Computed values

PBE0 gives triclinic scandium aluminum indium nitride (Sc3Al2InN6) (P1) (P1 ordered phase) (remark: doubtful: it includes the strain energy of another functional's geometry) a relative energy vs. Cm ordering of -3.793 meV per atom.
PW91 gives triclinic Ge2Sb2Te5 (P1) (ordered, space group P1, 44% unlike pairs) (remark: doubtful: it includes the strain energy of another functional's geometry) a relative energy vs. Cm ordering of -0.713 meV per atom.
PBE+D3(BJ) gives Mg2BrCl3 (Pm) a relative energy vs. Cm ordering of -0.068 meV per atom.
r2SCAN+rVV10 predicts that TaVMoO8 (P1) (P1 order with 80% unlike pairs) (remark: doubtful: the cells may differ in a second way, such as a distortion that only some of them made, so their differences needn't come from the stated change) has a relative energy vs. Cm ordering of -1.287 meV per atom.